Calculated properties

LaTixY1−xO3 (x = 0.125) (Pnma, orthorhombic), disordered solid solution by r2SCAN+U => ΔH_f -3.80 eV atom⁻¹
rhombohedral Fe3 Ni2 O24 P6 Sn1 (R3, rhombohedral) by r²SCAN => ΔH_f -2.01 eV atom⁻¹
Ba1.8Sr0.2CuO3 (Immm), random alloy by r²SCAN => ΔH_f -2.19 eV atom⁻¹
Cu2ZnSn0.25Ge0.75S4 (Pmn2_1, orthorhombic), disordered solid solution by r²SCAN => ΔH_f -0.56 eV atom⁻¹
orthorhombic lanthanum copper zirconium nitride (LaCuZr2N4) (Cmcm, orthorhombic) by r²SCAN => ΔH_f -1.49 eV atom⁻¹
TaxNb1−xSi2 (x = 0.5) (P6_222, hexagonal), disordered solid solution by r²SCAN => ΔH_f -0.50 eV atom⁻¹
orthorhombic MgNi2Bi4 intermetallic (Cmcm, orthorhombic) by r2SCAN+rVV10 => ΔH_f -0.12 eV atom⁻¹
monoclinic platinum chromium selenide (Pt2CrSe6) (C2/m, monoclinic) by r2SCAN+rVV10 => ΔH_f -0.49 eV atom⁻¹
Ni0.75Fe2.25P (I-4, tetragonal), disordered solid solution by r²SCAN => ΔH_f -0.29 eV atom⁻¹
BN1−xAsx (x = 0.071) (P6_3/mmc, hexagonal), disordered solid solution by r2SCAN+rVV10 (remark: The cell didn't keep the structure that is given, since its atoms moved up to 2.0 Å from their sites and it was strained by 18%, so its values are those of a distorted form) => ΔH_f -1.21 eV atom⁻¹
triclinic As2 C1 O5 (P1, triclinic) by r2SCAN+rVV10 => ΔH_f -1.27 eV atom⁻¹
rhombohedral magnesium aluminum oxide (MgAl10O16) (R3m, rhombohedral) by r²SCAN => ΔH_f -3.27 eV atom⁻¹